[LMBJ] Li2YScSe4 (P2/m): computed min. direct gap = 1.846 eV
[HSE06 hybrid DFT] zinc tantalate (ZnTa2O6) (C2): computed min. direct gap = 5.685 eV [experiment: ZnTa2O6 (Pbcn): band gap 4.36 eV]
[DD-r2SCANH] Ba2CPNIBr (Pm): computed min. direct gap = 4.639 eV
[HSE06 hybrid DFT] YHfTaO6 (P-31c): computed min. direct gap = 5.793 eV
[WC] GeSi2 (P-3m1): computed min. direct gap = 0.531 eV
[r2SCAN meta-GGA] ordered CdS0.4Se0.6 (I4/mmm) (remark: doubtful: the gap is so narrow that the bands may be crossed or inverted): computed min. direct gap = 1.045 eV
[optB86b-vdW] RbK4AgAs2 (R-3m): computed min. direct gap = 0.853 eV
[B3PW91] CdPb3Se4 (I-42m): computed min. direct gap = 1.854 eV